Calculated properties

Within LAK, ordered Mg0.5Zn0.5GeSb2 [I-4] is found to have a theoretical widest gap near the Fermi level of 0.489 eV and a theoretical gap between filled and empty levels of 0.489 eV.